{"formula": "Zr₂Rh₅Pt", "sg": "#55", "xc": "r2SCAN meta-GGA", "shortest Zr–Rh bond length [Å]": 2.75, "shortest Rh–Pt bond length [Å]": 2.78, "shortest Rh–Rh distance [Å]": 2.78}
{"formula": "Ag₂Zn₅Al", "sg": "#55", "xc": "r2SCAN meta-GGA", "shortest Ag–Zn bond length [Å]": 2.71, "shortest Zn–Al bond length [Å]": 2.72, "shortest Zn–Zn distance [Å]": 2.72}
{"formula": "HgAsP", "sg": "#8", "xc": "r²SCAN+rVV10", "shortest As–P bond length [Å]": 2.34, "shortest Hg–P bond length [Å]": 2.50}
{"formula": "MgRu5Al6", "sg": "Immm", "xc": "r2SCAN meta-GGA", "shortest Ru–Al bond length [Å]": 2.51, "shortest Mg–Al bond length [Å]": 2.75}
{"formula": "Fr₂MgH₄", "sg": "#139", "xc": "r2SCAN meta-GGA", "shortest Mg–H bond length [Å]": 1.92, "shortest Fr–H bond length [Å]": 3.09}
{"formula": "RbYGeSe₃", "sg": "#11", "xc": "r²SCAN+rVV10", "shortest Ge–Se bond length [Å]": 2.45, "shortest Y–Se bond length [Å]": 2.82, "shortest Rb–Se bond length [Å]": 3.42}
{"formula": "LaRh₄As₃", "sg": "#123", "xc": "r2SCAN meta-GGA", "shortest Rh–As bond length [Å]": 2.43, "shortest La–As bond length [Å]": 3.26}
{"formula": "BaLa₂(Te₃O₈)(TeO₃)₂", "sg": "#15", "xc": "r2SCAN meta-GGA", "shortest Te–O bond length [Å]": 1.85, "shortest La–O bond length [Å]": 2.41, "shortest Ba–O bond length [Å]": 2.75}